DFT results

r2SCAN predicts that Au2CuAgGe8P8 (space group P2) has an average distance d_avg from Ag to the 2 nearest atoms of 2.608 Å and an average distance d_avg from Cu to the 2 nearest atoms of 2.292 Å.